Calculated properties

When *RuO4 → *RuO3 + *O on Ru(0001) predosed with oxygen to 9.8 atoms nm⁻² (surface cell area 1.02 nm²) is calculated with rev-vdW-DF2 (remark: this method puts whole depositions too far uphill), the reaction energy E_rxn, non-interacting separate adsorbates is -1.02 eV. We ran optB88-vdW//rev-vdW-DF2 on the MoO2(CH3)F* fragmentation step giving MoO2F* + CH3* on an Mo(110) slab (remark: this method puts whole depositions too far uphill) and found that its reaction energy E_rxn, non-interacting separate adsorbates is -0.55 eV.